DFT results

Within PBEsol, harmonic, Ir2AlGe2 in P-3m1 (element: Ge) is found to have a root-mean-square displacement of Ge along one axis at 298 K by PBEsol of 0.079 Å.